Calculated properties

At the DFT-PBE level, Ge1 Hf1 O6 Zn2 [R3] (remark: doubtful: it includes the strain energy of another functional's geometry) shows an excess enthalpy over a mechanical mixture of R3c ZnHfO3 and R3c ZnGeO3 of -5.574 meV atom⁻¹.